Within r2SCAN+U, La5Cr5O14(101) in C2, monoclinic (remark: may be polar) is found to have a surface energy of 1.5 J/m2.
NiSi2Se5F in Pc, monoclinic was studied in r2SCAN+rVV10, where its calculated least direct gap equals 0.16 eV.
Within a learned potential, on a structure that the potential relaxed and DFT didn't, Mg4Mn3Ga5 in R-3m, rhombohedral is found to have a volume by a learned potential, on a structure that it relaxed and DFT didn't of 17.80 Å³ per atom, a formation energy by a learned potential, on a structure that it relaxed and DFT didn't of -0.036 eV per atom and an energy above rivals by a learned potential, on a structure that it relaxed and DFT didn't of 132 meV per atom.
Cu2MnTiO6 in P1, triclinic was studied in r2SCAN+U, where its volume equals 12 Å³/atom.
Within r2SCAN+rVV10, TeSe2 in Ama2, orthorhombic is found to have a shear modulus of 5 GPa and a Young's modulus of 12 GPa.
Within HSE06 hybrid DFT, MgB50C2 in P-4, tetragonal is found to have a calculated band gap of 2.2 eV.
Within r2SCAN meta-GGA, MnAl2 in P4/nmm, tetragonal is found to have a density of 4.24 g/cm³, a cohesive energy of 3.73 eV/atom and a states at Fermi level of 0.317 per eV per atom.
Within r2SCAN+rVV10, SrBiNbO5 in P21/c, monoclinic is found to have a calculated least direct gap of 3.25 eV.
Within r2SCAN meta-GGA, MgGeO2 in Pca21 (no spin) is found to have an energy of formation of -2.0 eV/atom.
Within r2SCAN+rVV10, Hf4S5 in Pmn21, orthorhombic is found to have an energy of formation of -1.7 eV/atom.
TmB12C2 in Immm, orthorhombic was studied in r2SCAN meta-GGA, where its volume equals 8 Å³/atom.
Within derived from DFT (r2SCAN), K4SrCr3O12 in P-3 (start: r²SCAN) is found to have a band gap of the r2SCAN run from which G0W0 starts of 3.40 eV.
Within r2SCAN+rVV10, ZnSnS in I41md, tetragonal is found to have a volume of 25 Å³/atom.
Zn3Bi2 in P42/nmc, tetragonal (NM calculation) was studied in r2SCAN+rVV10, where its volume equals 26 Å³/atom.
Within r2SCAN+U, Gd2Ni2O5 in Pnnm is found to have a magnetisation of 0.00 T and a lead of parallel spins over the best other order of -33 meV per magnetic atom.
Within r2SCAN meta-GGA, Ti2B2N in R-3m, rhombohedral is found to have a net moment of 0.0 μB/atom.
Within r2SCAN meta-GGA, MoNiIrSi2 in P21/m, monoclinic is found to have a volume of 13 Å³/atom.
Within r2SCAN+rVV10, NiCu2GeP4 in Pmn21, orthorhombic is found to have a net moment of 0.0 μB/atom.
Within r2SCAN meta-GGA, Zr3TiN5 in P63/mmc is found to have a net moment of 0.0 μB/atom.
Hf3O4H4 in P2/c, monoclinic was studied in r2SCAN meta-GGA, where its density equals 10.32 g/cm³, its energy above competing phases equals 32 meV/atom, its cohesive energy equals 5.83 eV/atom and its states at Fermi level equals 0.01 per eV per atom.
Within r2SCAN+rVV10, MnWSiS6 in Pc, monoclinic is found to have a net moment of 0.0 μB/atom.
CsMnCdBi2 in P42/mmc, tetragonal was studied in r2SCAN meta-GGA, where its density equals 6.81 g/cm³, its cohesive energy equals 2.19 eV/atom and its states at Fermi level equals 0.278 per eV per atom.
Experiment gives BeTe (F-43m) a band gap of 2.8 eV (zinc blende, 300 K, indirect, optical reflection). BeTe (beryllium telluride) in F-43m, cubic was studied in r2SCAN meta-GGA, where its calculated band gap equals 2.4 eV.
Within r2SCAN+U, Sr3NiO5 in Pnnm is found to have a density of 5.38 g/cm³, an energy above competing phases of 25 meV/atom and a states at Fermi level of 0.27 per eV per atom.
AgVNO5 in Cmmm was studied in r2SCAN+U+rVV10, where its energy of formation equals -1.1 eV/atom.
CuCd3(O2)4 in P-1, triclinic was studied in r2SCAN+U, where its density equals 6.27 g/cm³ and its energy above competing phases equals 161 meV/atom.
Be2AlPN4 in Pc, monoclinic was studied in r2SCAN+rVV10, where its volume equals 8 Å³/atom.
Within r2SCAN meta-GGA, SrSc2TiS6 in Cmcm, orthorhombic is found to have an energy of formation of -2.1 eV/atom.
Within r2SCAN meta-GGA, BaBiSnF7 in P21/c, monoclinic is found to have a calculated least direct gap of 4.50 eV.
Co2As2O7 (cobalt(II) pyroarsenate) in P3, trigonal was studied in r2SCAN+U, where its net moment equals 0.0 μB/atom.
Ag3CuTeS in P21, monoclinic was studied in HSE06+D3, where its bulk modulus in HSE06 equals 63 GPa, its shear modulus in HSE06 equals 15 GPa, its Young's modulus in HSE06 equals 41 GPa, its mean sound speed equals 1.55 km/s and its shear modulus of the softest plane and direction equals 8.2 GPa.
Within r2SCAN meta-GGA, AuMoN in P-3m1, trigonal is found to have an energy of formation of 0.0 eV/atom.